{"formula": "CuVSSe", "sg": "Pmm2", "case": "Cd incorporated on the vanadium sublattice, 25% Cd", "xc": "DFT (PBEsol)", "DOS within ~0.4 eV of E_F [states/eV per atom]": 0.403, "spin polarization around the Fermi energy [%]": 94.48, "total magnetic moment per cell [Bohr magnetons]": 5, "maximum local spin moment [Bohr magnetons]": 1.889}